Calculations on a single Bi adatom at a densely packed step edge of Ir(100) with GGA-PBEsol (remark: the same calculation in r2SCAN+rVV10 missed its lab check on barriers) yield an energy barrier for adatom hops across the upper terrace of 0.950 eV, a diffusion barrier for hopping along the lower step edge of 0.523 eV, an E_hop for descent over the step (from the upper edge) of 1.270 eV and an ES barrier for descent by hopping, E_saddle(step) − E_saddle(terrace) of 0.294 eV.
Calculations on a single Rh adatom at a B step (with a triangular microfacet) of Al(111) with RPBE (remark: the same calculation in r2SCAN+rVV10 missed its lab check on barriers; the adatom is metastable, as it's lower once it enters or rearranges the surface) yield an energy barrier for adatom hops across the upper terrace of 0.163 eV, an E_hop for descent over the step (from the upper edge) of 0.468 eV, an ES barrier for descent by hopping, E_saddle(step) − E_saddle(terrace) of 0.402 eV, a step-edge exchange barrier for downward transport, referenced to the adatom at the upper edge of 0.030 eV and a saddle-point energy for step descent by exchange relative to the terrace-diffusion saddle point of -0.036 eV.
Calculations on a single Fe adatom at a square-microfacet (A-type) step on the Re(0001) surface with r²SCAN+rVV10 (remark: this method missed its lab check on barriers) yield an energy barrier for adatom hops across the upper terrace of 0.246 eV, a diffusion barrier for hopping along the lower step edge of 0.637 eV, a step-edge exchange barrier for downward transport, referenced to the adatom at the upper edge of 0.658 eV and a saddle-point energy for step descent by exchange relative to the terrace-diffusion saddle point of 0.603 eV.